Computed values

Formula	Space group	System	Functional	Seebeck coefficient without doping at 300 K, with scattering in proportion to the density of states [μV/K]
SrCuAs	P63/mmc	temperature: 300	scattering in proportion to the density of states in r2SCAN with spin-orbit coupling	128
TlCuSb2Te4	Cmc21, No. 36	temperature: 300	scattering in proportion to the density of states in r2SCAN with spin-orbit coupling	-255